Computed values

Task: estimate the Stillinger-Weber (force field) result for ordered Cd0.5Hg0.5Te (P-4m2) (remark: without LO-TO splitting).
Answer: maximum zone-center phonon frequency (no LO-TO splitting) 194 cm⁻¹

Task: estimate the PBEsol result for ordered Si0.5Sn0.5 (P6_3mc) (uniaxial strain ε = -1% along [1-100]) (remark: without LO-TO splitting).
Answer: maximum zone-center phonon frequency (no LO-TO splitting) 347 cm⁻¹